{"compound": "CsZnInP2", "space_group": "C2/m", "method": "PET-OMat-S (machine-learned potential)", "ΔHf [eV per atom]": -0.34}
{"compound": "Mg3InAlO6", "space_group": "R3m", "method": "HSE06 hybrid DFT", "theoretical largest gap near EF [eV]": 4.306, "theoretical highest occupied to lowest unoccupied eigenvalue gap [eV]": 4.306}
{"compound": "full-Heusler ZrNi2Ga(110)", "system": "6.4 Å film", "method": "BEEF-vdW", "vacuum work function [eV]": 4.06}
{"compound": "La2C2N4ClF", "space_group": "Pm", "method": "PET-MAD-S 1.6 (machine-learned potential)", "remark": "doubtful: the cell and its end members may not have kept one structure", "mixing enthalpy with respect to P21/m LaCN2F and P21/m LaCN2Cl [meV atom⁻¹]": 38.17}
{"compound": "GaAlTe3", "space_group": "Cc", "system": "(010) surface, 18.9 Å film", "method": "DFT-LDA", "CBM depth below vacuum [eV]": 4.56}
{"compound": "Mg3Y3PtGa2", "space_group": "P31m", "system": "neutral Y-on-Mg antisite defect, 27-atom cell", "method": "r2SCAN meta-GGA", "mean outward NN displacement Δr around the defect [Å]": 0.057, "largest host-atom relaxation distance [Å]": 0.099}
{"compound": "CaCo2P2", "space_group": "P4/nmm", "system": "(100) surface, 7.7 Å film", "method": "HISS", "N(E) within ~0.2 eV of EF [states/eV per atom]": 0.426}
{"compound": "BaMgPdAl", "space_group": "R3m", "system": "Pb substituting for Al, 1 in 8", "method": "PET-OMAD-S (machine-learned potential)", "substitution energy E_sub [eV]": -0.06}
{"compound": "Ba2TmNbO6", "space_group": "Fm-3m", "system": "Cs substituting for Ba, 1 in 8", "method": "HSE06 hybrid DFT", "remark": "doubtful: the cells may be in different spin or electronic states, so their differences needn't come from the stated change", "N(E) within ~0.4 eV of EF [states/eV per atom]": 0.277}
{"compound": "orthorhombic CuGeO3", "system": "Pd substituting for Ge, 25% Pd", "method": "rVV10", "remark": "not the ground state; doubtful: it relaxed to a cell whose proportions differ from the given one's by over 8%", "net spin magnetisation per cell [Bohr magnetons]": 0.517, "maximum site-projected spin moment [Bohr magnetons]": 0.375}
{"compound": "Sr2CN2F2", "space_group": "P-3m1", "system": "O substituting for F, 1 in 8", "method": "r2SCAN meta-GGA", "net spin magnetisation per cell [Bohr magnetons]": 1, "maximum site-projected spin moment [Bohr magnetons]": 0.256}
{"compound": "Ba2SrB2O6", "space_group": "C2/m", "method": "DFT (PBEsol)", "GH [GPa]": 33.48, "Young's modulus (Voigt–Reuss–Hill average) [GPa]": 88.37, "polycrystalline Poisson's ratio ν (Hill average)": 0.320, "polycrystalline longitudinal sound velocity [km s⁻¹]": 5.004, "polycrystalline transverse sound velocity [km s⁻¹]": 2.577}
{"compound": "Zr3CoBi", "space_group": "P21/m", "system": "(100) surface, 13.5 Å film", "method": "optB86b-vdW", "remark": "doubtful: it includes the strain energy of another functional's geometry", "surface energy [J m⁻²]": 1.28}
{"compound": "HfZrMo4O16", "space_group": "C2", "method": "DFT (PBEsol)", "mixing enthalpy with respect to C2/c HfMo2O8 and C2/c ZrMo2O8 [meV atom⁻¹]": 0.116}
{"compound": "FeCo2Pt5Ni2", "space_group": "P2/m", "method": "r2SCAN meta-GGA", "remark": "without LO-TO splitting", "top zone-centre optical mode [cm⁻¹]": 249}
{"compound": "Cd5ZnS3Se3", "space_group": "P3m1", "method": "r2SCAN meta-GGA", "lattice constant a [Å]": 4.183, "lattice constant c [Å]": 20.70}
{"compound": "Sc6As2S(010)", "space_group": "C2/m", "system": "7.4 Å film", "method": "r2SCAN meta-GGA", "N(E) within ~0.2 eV of EF [states/eV per atom]": 1.058}
{"compound": "CaAg2Se2", "space_group": "P-3m1", "method": "DFT (PBEsol)", "electron effective mass [m_0]": 0.08}
{"compound": "Y2Ni3B6", "space_group": "Cmmm", "method": "SevenNet-l3i5 (machine-learned potential)", "ΔHf [eV per atom]": -0.57}
{"compound": "KNaMoO2F4(100)", "space_group": "P4/nmm", "system": "9.0 Å film", "method": "r2SCAN meta-GGA", "CBM depth below vacuum [eV]": 5.25}
{"compound": "Ru2PtGa3(110)", "space_group": "P4/mmm", "system": "8.6 Å film", "method": "HSE06 hybrid DFT", "vacuum work function [eV]": 4.96}
{"compound": "FePt5", "space_group": "P4/mmm", "system": "(110) surface, 3.9 Å film", "method": "DFT (PBEsol)", "surface energy [J m⁻²]": 2.35}
{"compound": "Ti2CrIr", "space_group": "P4/mmm", "method": "DFT (PBEsol)", "N(E) within ~0.4 eV of EF [states/eV per atom]": 0.739, "GH [GPa]": 97.24, "Young's modulus (Voigt–Reuss–Hill average) [GPa]": 253.9, "C11 [GPa]": 347.5, "C12 [GPa]": 156.3, "C13 [GPa]": 144.5}
{"compound": "Pd5AuCu4", "space_group": "Amm2", "method": "HSE06 hybrid DFT", "remark": "doubtful: the cell and its end members may not have kept one structure", "mixing enthalpy with respect to I4/mmm Au3Cu2 and I4/mmm Pd3Cu2 [meV atom⁻¹]": -37.68}
{"compound": "KPF6(11-20)", "space_group": "R-3", "system": "14.6 Å film", "method": "HSE12s", "ionization potential [eV]": 11.57}
{"compound": "CsCl-type VRu", "system": "Bi substituting for Ru, 1 in 16", "method": "DFT-LDA", "N(E) within ~0.4 eV of EF [states/eV per atom]": 1.530}
{"compound": "Pd2NiGe4", "space_group": "R-3m", "method": "HSE12s", "N(E) within ~0.2 eV of EF [states/eV per atom]": 0.308}
{"compound": "BaAu2Sn(11-20)", "space_group": "R-3m", "system": "11.9 Å film", "method": "HSE06 hybrid DFT", "theoretical bandgap [eV]": 0.00}
{"compound": "HgB2SnO6", "space_group": "R-3", "system": "neutral B vacancy, 40-atom cell", "method": "evGW0@r2SCAN", "theoretical highest occupied to lowest unoccupied eigenvalue gap [eV]": 2.280}
{"compound": "TaWMo2", "space_group": "P4/mmm", "system": "neutral Ta-on-W antisite defect, 32-atom cell", "method": "HSE06 hybrid DFT", "N(E) within ~0.4 eV of EF [states/eV per atom]": 0.392}
{"compound": "Y6Rh5Ga(001)", "space_group": "Immm", "system": "21.7 Å film", "method": "HISS", "N(E) within ~0.2 eV of EF [states/eV per atom]": 0.476}
{"compound": "Ti5Ir3", "space_group": "P4/mmm", "system": "Mo substituting for Ti (site 3 of 3), 1 in 20", "method": "HSE06 hybrid DFT", "N(E) within ~0.4 eV of EF [states/eV per atom]": 0.418}